First-principles data

Formula	System	Method	Remark	E_seg relative to a substitutional site in bulk Si (negative if bound) [eV]
Cu substituting for Si at the Σ7 (321)[-111] symmetric tilt grain boundary in diamond-cubic Si	substituting on the most open Si site, charge 0, one solute atom per 1.66 nm²	r²SCAN	not checked against measurements	-0.69